When tetragonal CaSm (P4/mmm) is calculated with PET-OMat-S (machine-learned potential), the second-order elastic constant C11 is 46.48 GPa, the second-order elastic constant C12 is 3.73 GPa, the second-order elastic constant C13 is 19.25 GPa, the second-order elastic constant C33 is 39.01 GPa and the second-order elastic constant C44 is 18.49 GPa.
When cubic TiGe (F-43m) is calculated with LDA (remark: doubtful: the cell is unstable against strain in DFT), the second-order elastic constant C11 is 57.38 GPa, the second-order elastic constant C12 is 76.60 GPa and the second-order elastic constant C44 is -20.11 GPa.
When tetragonal TiZrCa2O6 (P4mm) is calculated with PBE, the second-order elastic constant C11 is 215.7 GPa, the second-order elastic constant C12 is 58.55 GPa, the second-order elastic constant C13 is 72.39 GPa, the second-order elastic constant C33 is 53.84 GPa and the second-order elastic constant C44 is -0.26 GPa.
When tetragonal NiLi2H4 (I4/mmm) is calculated with MACE-MPA-0+D3(BJ) (machine-learned potential), the second-order elastic constant C11 is 112.1 GPa, the second-order elastic constant C12 is -7.51 GPa, the second-order elastic constant C13 is 3.96 GPa, the second-order elastic constant C33 is 66.82 GPa and the second-order elastic constant C44 is 4.25 GPa.
We ran PET-MAD-S 1.6 (machine-learned potential) on HgPbSeTe (R3m) and found that its second-order elastic constant C11 is 39.44 GPa, its second-order elastic constant C12 is 31.62 GPa, its second-order elastic constant C13 is 28.13 GPa, its second-order elastic constant C33 is 38.73 GPa and its second-order elastic constant C44 is -3.59 GPa.
We ran SevenNet-l3i5 (machine-learned potential) on NaCu3O2 (R-3m) and found that its second-order elastic constant C11 is 56.57 GPa, its second-order elastic constant C12 is 60.51 GPa, its second-order elastic constant C13 is 45.59 GPa, its second-order elastic constant C33 is 67.40 GPa and its second-order elastic constant C44 is 4.78 GPa.
We ran MACE-MPA-0 (machine-learned potential) on cubic SnPtCuAg (F-43m) and found that its second-order elastic constant C11 is 102.8 GPa, its second-order elastic constant C12 is 119.9 GPa and its second-order elastic constant C44 is 32.28 GPa.
We ran SevenNet-0 (machine-learned potential) on tetragonal magnesium hafnate (MgHfO3) (P4mm) (remark: doubtful: the cell is unstable against strain in DFT) and found that its second-order elastic constant C11 is 208.2 GPa, its second-order elastic constant C12 is 27.77 GPa, its second-order elastic constant C13 is 87.74 GPa, its second-order elastic constant C33 is 103.1 GPa and its second-order elastic constant C44 is -184.7 GPa.